Calculated properties

DFT (r2SCAN) run on Pt(O2)F6 (P-1) finished: energy of formation = -1.0 eV/atom
DFT (r2SCAN) run on InBiCs₂I₆ (Fm3̄m) finished: energy of formation = -1.1 eV/atom
hybrid DFT (HSE06) run on H₃SBr (R3m) finished: calculated least direct gap = 5.57 eV
DFT (r2SCAN) run on Ti4VSi3 (I4/mcm) finished: net moment = 0.0 μB/atom
DFT (PBE) run on LiFeSiO4 (Pc) finished: volume = 13 Å³/atom
DFT (r2SCAN) run on Hf₂Pa₂ThP₅ (R3m) finished: energy of formation = -1.5 eV/atom
G0W0 from r2SCAN run on CdRbSb (P6̄m2), start: r²SCAN finished: least direct gap by G0W0 from r2SCAN = 0.80 eV, excess of the least direct gap over the band gap by G0W0 from r2SCAN = 0.28 eV
hybrid DFT (HSE06) run on AlLuSrO₄ (I4mm) finished: calculated least direct gap = 5.87 eV
PBE+U linear response, Monte Carlo run on manganous ferrite (Imma), transition: Curie finished: Curie temperature by linear response = 628 K; vs measured: MnFe2O4 (inverse spinel): Curie temperature = 573 K
DFT (r2SCAN) run on Mn₂Li₆O₅ (C2) finished: energy of formation = -1.9 eV/atom
r2SCAN+rVV10 run on FeLi₂N₂ (Ibam) finished: net moment = 0.0 μB/atom
RPBE against the same structure run on CsCdAs (P63/mmc), compare: structure finished: energy in RPBE above the lower structure in its try's report = -11 meV per atom
DFT (PBE) run on SnTiO₃ (C2/m) finished: density = 3.80 g/cm³, energy above competing phases = -8 meV/atom, cohesive energy = 5.91 eV/atom
r2SCAN+rVV10 run on NdNaS₂ (R3̄m) (remark: 4f moments left out) finished: net moment = 0.0 μB/atom
r2SCAN+U run on FeAlNbO6 (P1) finished: net moment = 0.4 μB/atom
DFT (PBE) run on SnNiYH (Pnma) finished: density = 7.06 g/cm³, energy above competing phases = -49 meV/atom, cohesive energy = 4.24 eV/atom, states at Fermi level = 0.51 per eV per atom